* interstitial nitrogen just below the aluminum-terminated (001) surface of θ-phase CuAl₂, N coverage 9.6 atoms/nm² (7 per cell), most weakly bound atom at its most stable subsurface site within 2.15 Å of the surface, the rest staying adsorbed: rev-vdW-DF2 (remark: the layer reconstructs the surface, and other reconstructions may be lower; a whole plane shifted sideways, so it may depend on the slab's size; metastable, as a structure with another adatom moved lies lower) lowest of three vibrational eigenfrequencies with only the N atom free to move 444 cm⁻¹, ν_mid(N) (middle of 3 modes, fixed host) 522 cm⁻¹, frequency ν of the stiffest of the three localized N modes with the host held fixed 596 cm⁻¹